Calculated properties

* TaBr₅* on Si-terminated TaSi₂(101̄2): rev-vdW-DF2 (remark: this method missed its lab check on binding energies; some starts fell apart, so it may be short-lived) ΔG_ads (harmonic approximation, 200 °C, 10 Pa) -0.71 eV, ΔG_ads (harmonic approximation, 300 °C, 10 Pa) -0.43 eV, ΔG_ads (harmonic approximation, 400 °C, 10 Pa) -0.14 eV
* CH3C(CH3)NH adsorbed on Mo(110): rev-vdW-DF2 (remark: this method missed its lab check on binding energies) ΔG_ads (harmonic approximation, 200 °C, 10 Pa) -0.75 eV, ΔG_ads (harmonic approximation, 300 °C, 10 Pa) -0.46 eV, ΔG_ads (harmonic approximation, 400 °C, 10 Pa) -0.18 eV
* AlH2(Me-amd) adsorbed on Al/Sc-terminated Al3Sc(111), Me-amd: N,N'-dimethylacetamidinate: r²SCAN+rVV10//rev-vdW-DF2 (remark: the same calculation in rev-vdW-DF2 missed its lab check on binding energies; some starts fell apart, so it may be short-lived) ΔG_ads (harmonic approximation, 200 °C, 10 Pa) 0.06 eV, ΔG_ads (harmonic approximation, 300 °C, 10 Pa) 0.40 eV, ΔG_ads (harmonic approximation, 400 °C, 10 Pa) 0.74 eV
* MeCpH adsorbed on Ru(0001), MeCpH: 1-methylcyclopentadiene: rev-vdW-DF2 (remark: this method missed its lab check on binding energies) ΔG_ads (harmonic approximation, 200 °C, 10 Pa) -1.02 eV, ΔG_ads (harmonic approximation, 300 °C, 10 Pa) -0.73 eV, ΔG_ads (harmonic approximation, 400 °C, 10 Pa) -0.44 eV
* CH₃C(CH₂)NH₂* on Si-terminated CoSi₂(111): optB88-vdW//rev-vdW-DF2 (remark: the same calculation in rev-vdW-DF2 missed its lab check on binding energies) ΔG_ads (harmonic approximation, 200 °C, 10 Pa) 0.14 eV, ΔG_ads (harmonic approximation, 300 °C, 10 Pa) 0.40 eV, ΔG_ads (harmonic approximation, 400 °C, 10 Pa) 0.66 eV
* C2H2 adsorbed on Si-terminated tetragonal MoSi2(112): r²SCAN+rVV10//rev-vdW-DF2 (remark: the same calculation in rev-vdW-DF2 missed its lab check on binding energies) ΔG_ads (harmonic approximation, 200 °C, 10 Pa) -1.28 eV, ΔG_ads (harmonic approximation, 300 °C, 10 Pa) -1.02 eV, ΔG_ads (harmonic approximation, 400 °C, 10 Pa) -0.76 eV
* AlBrI2 adsorbed on Al-terminated Al3Ta(110): RPBE//rev-vdW-DF2 (remark: the same calculation in rev-vdW-DF2 missed its lab check on binding energies) ΔG_ads (harmonic approximation, 200 °C, 10 Pa) -0.18 eV, ΔG_ads (harmonic approximation, 300 °C, 10 Pa) 0.10 eV, ΔG_ads (harmonic approximation, 400 °C, 10 Pa) 0.37 eV
* adsorbed I atom on the Si-terminated PtSi(011) surface (axes b < a < c): rev-vdW-DF2 (remark: this method missed its lab check on binding energies) ΔG_ads (harmonic approximation, 200 °C, 10 Pa) -1.73 eV, ΔG_ads (harmonic approximation, 300 °C, 10 Pa) -1.53 eV, ΔG_ads (harmonic approximation, 400 °C, 10 Pa) -1.33 eV
* Al/Rh-terminated RhAl(110) surface with adsorbed CpAl(CH₃CH(CH₂)CH₃)2: rev-vdW-DF2 (remark: this method missed its lab check on binding energies; some starts fell apart, so it may be short-lived) ΔG_ads (harmonic approximation, 200 °C, 10 Pa) -1.05 eV, ΔG_ads (harmonic approximation, 300 °C, 10 Pa) -0.72 eV, ΔG_ads (harmonic approximation, 400 °C, 10 Pa) -0.40 eV
* TiF₄ adsorbed on the Al-terminated (110) surface of γ-TiAl: r²SCAN+rVV10//rev-vdW-DF2 (remark: the same calculation in rev-vdW-DF2 missed its lab check on binding energies; the slab's lower magnetic state isn't used) ΔG_ads (harmonic approximation, 200 °C, 10 Pa) -1.53 eV, ΔG_ads (harmonic approximation, 300 °C, 10 Pa) -1.26 eV, ΔG_ads (harmonic approximation, 400 °C, 10 Pa) -0.99 eV
* HI adsorbed on Co/Si-terminated CoSi(100): optB88-vdW//rev-vdW-DF2 (remark: the same calculation in rev-vdW-DF2 missed its lab check on binding energies) ΔG_ads (harmonic approximation, 200 °C, 10 Pa) 0.31 eV, ΔG_ads (harmonic approximation, 300 °C, 10 Pa) 0.53 eV, ΔG_ads (harmonic approximation, 400 °C, 10 Pa) 0.74 eV
* CH₃CCH* on Al-terminated Al₃Ti(110): r²SCAN+rVV10//rev-vdW-DF2 (remark: the same calculation in rev-vdW-DF2 missed its lab check on binding energies) ΔG_ads (harmonic approximation, 200 °C, 10 Pa) -0.86 eV, ΔG_ads (harmonic approximation, 300 °C, 10 Pa) -0.59 eV, ΔG_ads (harmonic approximation, 400 °C, 10 Pa) -0.32 eV
* SiH₃N(CH₃)₂* on Si-terminated NiSi₂(111): r²SCAN+rVV10//rev-vdW-DF2 (remark: the same calculation in rev-vdW-DF2 missed its lab check on binding energies) ΔG_ads (harmonic approximation, 200 °C, 10 Pa) 0.36 eV, ΔG_ads (harmonic approximation, 300 °C, 10 Pa) 0.63 eV, ΔG_ads (harmonic approximation, 400 °C, 10 Pa) 0.91 eV
* CH₂CHI_ads on platinum (111): r²SCAN+rVV10//rev-vdW-DF2 (remark: the same calculation in rev-vdW-DF2 missed its lab check on binding energies) ΔG_ads (harmonic approximation, 200 °C, 10 Pa) -1.26 eV, ΔG_ads (harmonic approximation, 300 °C, 10 Pa) -0.98 eV, ΔG_ads (harmonic approximation, 400 °C, 10 Pa) -0.70 eV
* HN(CH3)2 adsorbed on Mo/N-terminated β-Mo2N(001): rev-vdW-DF2 (remark: this method missed its lab check on binding energies) ΔG_ads (harmonic approximation, 200 °C, 10 Pa) -0.19 eV, ΔG_ads (harmonic approximation, 300 °C, 10 Pa) 0.07 eV, ΔG_ads (harmonic approximation, 400 °C, 10 Pa) 0.33 eV
* Ir(CH₂CHCH₂)₃ adsorbed at the (011) face of IrSi with Si termination (axis convention b < a < c): optB88-vdW//rev-vdW-DF2 (remark: the same calculation in rev-vdW-DF2 missed its lab check on binding energies) ΔG_ads (harmonic approximation, 200 °C, 10 Pa) -0.90 eV, ΔG_ads (harmonic approximation, 300 °C, 10 Pa) -0.60 eV, ΔG_ads (harmonic approximation, 400 °C, 10 Pa) -0.30 eV
* CH₃CH₂I_ads on nickel (111): optB88-vdW//rev-vdW-DF2 (remark: the same calculation in rev-vdW-DF2 missed its lab check on binding energies) ΔG_ads (harmonic approximation, 200 °C, 10 Pa) 0.09 eV, ΔG_ads (harmonic approximation, 300 °C, 10 Pa) 0.34 eV, ΔG_ads (harmonic approximation, 400 °C, 10 Pa) 0.57 eV
* Al(C2H5)2(acac) adsorbed on Al/Ni-terminated NiAl(110), acac: acetylacetonate: r²SCAN+rVV10//rev-vdW-DF2 (remark: the same calculation in rev-vdW-DF2 missed its lab check on binding energies) ΔG_ads (harmonic approximation, 200 °C, 10 Pa) 0.28 eV, ΔG_ads (harmonic approximation, 300 °C, 10 Pa) 0.63 eV, ΔG_ads (harmonic approximation, 400 °C, 10 Pa) 0.97 eV
* Rh(111)-adsorbed BH₂N(C(CH₃)(NCH₃))(CH₃): RPBE//rev-vdW-DF2 (remark: the same calculation in rev-vdW-DF2 missed its lab check on binding energies) ΔG_ads (harmonic approximation, 200 °C, 10 Pa) 0.52 eV, ΔG_ads (harmonic approximation, 300 °C, 10 Pa) 0.84 eV, ΔG_ads (harmonic approximation, 400 °C, 10 Pa) 1.15 eV
* SiClI3 adsorbed on Si-terminated MnP-type RhSi(011) (axes b < a < c): optB88-vdW//rev-vdW-DF2 (remark: the same calculation in rev-vdW-DF2 missed its lab check on binding energies; some starts fell apart, so it may be short-lived) ΔG_ads (harmonic approximation, 200 °C, 10 Pa) 0.27 eV, ΔG_ads (harmonic approximation, 300 °C, 10 Pa) 0.53 eV, ΔG_ads (harmonic approximation, 400 °C, 10 Pa) 0.79 eV
* cyclo[CH2CH2CH2CH2CH2CH2] adsorbed on Si-terminated tetragonal WSi2(112): optB88-vdW//rev-vdW-DF2 (remark: the same calculation in rev-vdW-DF2 missed its lab check on binding energies) ΔG_ads (harmonic approximation, 200 °C, 10 Pa) 0.54 eV, ΔG_ads (harmonic approximation, 300 °C, 10 Pa) 0.77 eV, ΔG_ads (harmonic approximation, 400 °C, 10 Pa) 0.98 eV
* SiHI₃/TiSi₂(021) adsorption system (C49 phase, Si outermost layer, axes ordered a < c < b): rev-vdW-DF2 (remark: this method missed its lab check on binding energies) ΔG_ads (harmonic approximation, 200 °C, 10 Pa) 0.67 eV, ΔG_ads (harmonic approximation, 300 °C, 10 Pa) 0.93 eV, ΔG_ads (harmonic approximation, 400 °C, 10 Pa) 1.19 eV
* NO adsorbed on Al-terminated RuAl(100): RPBE//rev-vdW-DF2 (remark: the same calculation in rev-vdW-DF2 missed its lab check on binding energies) ΔG_ads (harmonic approximation, 200 °C, 10 Pa) -1.25 eV, ΔG_ads (harmonic approximation, 300 °C, 10 Pa) -0.99 eV, ΔG_ads (harmonic approximation, 400 °C, 10 Pa) -0.74 eV
* SiI₂_ads on copper (111): r²SCAN+rVV10//rev-vdW-DF2 (remark: the same calculation in rev-vdW-DF2 missed its lab check on binding energies; some starts fell apart, so it may be short-lived) ΔG_ads (harmonic approximation, 200 °C, 10 Pa) -1.48 eV, ΔG_ads (harmonic approximation, 300 °C, 10 Pa) -1.22 eV, ΔG_ads (harmonic approximation, 400 °C, 10 Pa) -0.96 eV
* CH₂NH_ads on cobalt (0001): optB88-vdW//rev-vdW-DF2 (remark: the same calculation in rev-vdW-DF2 missed its lab check on binding energies) ΔG_ads (harmonic approximation, 200 °C, 10 Pa) -0.11 eV, ΔG_ads (harmonic approximation, 300 °C, 10 Pa) 0.15 eV, ΔG_ads (harmonic approximation, 400 °C, 10 Pa) 0.42 eV
* CH₃CH(CH₃)NCHCHNC(CH₂)CH₃ on the mixed nickel/silicon-terminated NiSi (111) surface: rev-vdW-DF2 (remark: this method missed its lab check on binding energies) ΔG_ads (harmonic approximation, 200 °C, 10 Pa) -2.54 eV, ΔG_ads (harmonic approximation, 300 °C, 10 Pa) -2.19 eV, ΔG_ads (harmonic approximation, 400 °C, 10 Pa) -1.85 eV
* HCN adsorbed on Al/Ir-terminated IrAl(110): rev-vdW-DF2 (remark: this method missed its lab check on binding energies) ΔG_ads (harmonic approximation, 200 °C, 10 Pa) -0.02 eV, ΔG_ads (harmonic approximation, 300 °C, 10 Pa) 0.23 eV, ΔG_ads (harmonic approximation, 400 °C, 10 Pa) 0.48 eV
* ZrCl3 adsorbed on Si-terminated ZrSi2(021) (axes c < a < b): rev-vdW-DF2 (remark: this method missed its lab check on binding energies) ΔG_ads (harmonic approximation, 200 °C, 10 Pa) -2.05 eV, ΔG_ads (harmonic approximation, 300 °C, 10 Pa) -1.77 eV, ΔG_ads (harmonic approximation, 400 °C, 10 Pa) -1.49 eV
* RuH₂(PF₃)₄ adsorbed on CsCl-type RuSi(110) with Ru/Si termination: r²SCAN+rVV10//rev-vdW-DF2 (remark: the same calculation in rev-vdW-DF2 missed its lab check on binding energies) ΔG_ads (harmonic approximation, 200 °C, 10 Pa) 0.32 eV, ΔG_ads (harmonic approximation, 300 °C, 10 Pa) 0.63 eV, ΔG_ads (harmonic approximation, 400 °C, 10 Pa) 0.93 eV
* HMe-amd adsorbed on Ni-terminated δ-Ni2Si(100) (axes b < a < c), HMe-amd: N,N'-dimethylacetamidine: rev-vdW-DF2 (remark: this method missed its lab check on binding energies) ΔG_ads (harmonic approximation, 200 °C, 10 Pa) -0.51 eV, ΔG_ads (harmonic approximation, 300 °C, 10 Pa) -0.21 eV, ΔG_ads (harmonic approximation, 400 °C, 10 Pa) 0.08 eV
* SiBr₂/TiSi(210) (Si termination, lattice parameters b < c < a): RPBE//rev-vdW-DF2 (remark: the same calculation in rev-vdW-DF2 missed its lab check on binding energies) ΔG_ads (harmonic approximation, 200 °C, 10 Pa) -0.31 eV, ΔG_ads (harmonic approximation, 300 °C, 10 Pa) -0.05 eV, ΔG_ads (harmonic approximation, 400 °C, 10 Pa) 0.21 eV
* AlCl₂I on the mixed aluminum/cobalt-terminated CoAl (110) surface: optB88-vdW//rev-vdW-DF2 (remark: the same calculation in rev-vdW-DF2 missed its lab check on binding energies; a pose with a barely broken bond is lower; some starts fell apart, so it may be short-lived) ΔG_ads (harmonic approximation, 200 °C, 10 Pa) -1.14 eV, ΔG_ads (harmonic approximation, 300 °C, 10 Pa) -0.88 eV, ΔG_ads (harmonic approximation, 400 °C, 10 Pa) -0.63 eV